First-principles data

When gaseous MoH4⁺ (quartet, rearranged, cation of: molybdenum tetrahydride) is calculated with ωB97X-D3(BJ), the Hirshfeld atomic charge of Mo is 0.93 e, the minimum Hirshfeld charge on a single H atom is -0.06 e, the most positive H net atomic charge by Hirshfeld partitioning is 0.10 e, the integrated spin density on the Mo atom (Hirshfeld partitioning) is 2.90, the minimum Hirshfeld atomic spin population ρ<sub>s</sub>(H) is 0.01 and the maximum Hirshfeld spin population on a single H atom is 0.05.
When tetragonal LaCu<sub>2</sub>Ge<sub>2</sub> in No. 139 (r2SCAN structure) is calculated with PBEsol + Boltzmann transport with a constant mean free path (remark: the same calculation in r2SCAN missed its lab check), the normal Hall coefficient at 295 K (low field along a, negative for n-type conduction) is 4.46 ×10⁻¹⁰ m³/C, the low-field ordinary Hall coeff. (295 K, B ∥ c, n-type negative) is 1.40 ×10⁻¹⁰ m³/C and the directionally averaged low-field Hall coefficient R<sub>0</sub> at T = 295 K is 3.44 ×10⁻¹⁰ m³/C.